First-principles data

C$_2$TiW$_3$ [P6$_3$/mmc] by DFT (PBEsol) => mean atomic volume 13 A^3/atom
FePt4Co3 [P-4m2], +0.75% biaxial strain in the (001) plane by DFT (PBEsol) => relative change in the (001) interplanar spacing -0.869 %